Computed values

Compound	Symmetry	System	Method	Remark	Result
isolated neutral Zn–Sr diatomic system	-	lowest state found, a positive value means Sr is the positive end of the dipole	scalar-relativistic r2SCAN	-	dipole moment at a separation of 2 Å 1.72 D; dipole moment at a separation of 2.2 Å 1.87 D; dipole moment at a separation of 2.4 Å 2.21 D; dipole moment at a separation of 2.6 Å 2.65 D; dipole moment at a separation of 2.8 Å -0.99 D; dipole moment at a separation of 3 Å -0.65 D
HNMe2 adsorbed on fluorinated monoclinic HfO2(001), with 7.6 bridging F per nm²	-	0.95 intact molecules per nm²	r2SCAN+rVV10	one of several forms of this termination; the surface is metastable, as it has a lower form	net charge of the adsorbed species by Bader partitioning 0.12 e; vacuum level shift upon adsorption -0.87 eV
zinc-blende gallium antimonide	#216	Ti dopant on a Ga site, optimal growth conditions for doping, Ti at -1.04 eV and Ga at -0.25 eV on a chemical-potential scale where the pure elements are 0	r2SCAN+rVV10 with HSE06 band edges	an unsure finite-size correction; not checked against measurements	E_form at the VBM (q = +1) 1.61 eV; E_form at the VBM (q = 0) 1.77 eV; E_form at the VBM (q = -1) 2.36 eV; defect formation energy E^f for a mid-gap Fermi level 1.77 eV
Ru(0001) with one hcp-bound O atom per four top-layer Ru atoms (2×2 periodicity)	-	As atom (bonded to 3 Ru of the surface) of reacted AsH3 (split into As (on Ru) and 3 × H (on Ru)), surface coverage 0.99 nm⁻²	RPBE ΔSCF on r2SCAN+rVV10 geometries	not checked against measurements; other products may be lower	As 3d5/2 binding energy shift relative to As bonded to 3 H in gas-phase AsH3, with the work function of the adsorbate-free surface added -3.45 eV
indium gallium oxide (amorphous, 1 In per 1 Ga)	-	O atom (bonded to 1 In and 2 Ga; 3.12 Å from the defect) at an O vacancy holding one H (charge -1; as H on metal; the missing O was bonded to 3 In and 1 Ga; nearest metals In at 2.0 Å, Ga at 2.1 Å, In at 2.2 Å, In at 2.4 Å and Ga at 3.2 Å)	HSE06 on r2SCAN geometries	such values missed their lab check; a learned potential made the glass; it may ionize in a larger cell; metals trap two of the electrons, and in HSE06 such forms are almost never as stable as charge +1	¹⁷O NMR quadrupolar coupling parameter C_Q 5.36 MHz
one Ga atom on suspended single-layer 1H-MoS2 with two vertically aligned S vacancies, one per face	-	-	RPBE on r2SCAN+rVV10 geometries	not checked against measurements	trans-sheet penetration energy barrier measured from the as-landed position 3.32 eV
gaseous SiF3(OSiH3)	-	name: trifluoro(siloxy)silane	r2SCAN-D4//ωB97X-D3(BJ)	not checked against measurements; the ion is at best metastable	EA_adiab -0.31 eV; VDE (anion) 2.18 eV
alpha-aluminum oxide	-	Fe dopant on an Al site, charge +2, spin 3/2, about C3 symmetry, nucleus: O with 1 Fe at 1.80 Å and 3 Al at 1.93 to 2.13 Å, 1.8 Å from the atom with the most spin, mean of 3 alike	r2SCAN on HSE06 geometries	-	¹⁷O quadrupolar coupling constant CQ -5.04 MHz; spin density integrated over the atom's Voronoi cell 0.130 electrons
SiH2Cl2/IrSi(011), Si-terminated, axes b < a < c	-	-	rev-vdW-DF2	some starts fell apart, so it may be short-lived	Cl-Si bond length of the adsorbed species 2.06 Å; r_max(Si–H), adsorbate-internal bonds 1.52 Å
a-InGaZnO (In:Ga:Zn = 3:1:1)	-	Ga atom (bonded to 4 O; 3.96 Å from the defect) at interstitial H (charge -1; as H on metal; nearest metals Zn at 1.7 Å, In at 1.9 Å, Zn at 2.5 Å, Ga at 3.0 Å and In at 3.1 Å)	r2SCAN meta-GGA	not checked against measurements; a learned potential made the glass; usually not the lowest form at this charge; without the cell's charged background, about 0.2 eV higher per unit of positive charge; with the core hole its sign may differ	Ga 1s binding energy shift in the initial-state approximation, relative to the Ga mean in the pristine film 0.03 eV; initial-state contribution to the Ga 1s binding energy shift, referenced to the same atom with no defect present 0.06 eV
[Ru(NH3)3(OH)(H2O)2]+ in aqueous media	-	singlet state, octahedral geometry	ωB97M-V/SMD//B3LYP-D4 with 12 explicit outer waters	-	net IAO charge on the outer-sphere waters -0.01 e
isolated neutral Be–Se diatomic system	-	lowest state found, φ defined by V(r) = (Z_1Z_2e²/4πε_0r)φ(r)	scalar-relativistic r2SCAN	not checked against measurements	ratio of the interatomic potential to the unscreened nuclear Coulomb repulsion at 0.8 Å 0.0277; ratio of the interatomic potential to the unscreened nuclear Coulomb repulsion at 0.9 Å 0.0204; ratio of the interatomic potential to the unscreened nuclear Coulomb repulsion at 1 Å 0.0148; ratio of the interatomic potential to the unscreened nuclear Coulomb repulsion at 1.1 Å 0.0102; ratio of the interatomic potential to the unscreened nuclear Coulomb repulsion at 1.2 Å 0.00647; ratio of the interatomic potential to the unscreened nuclear Coulomb repulsion at 1.3 Å 0.00346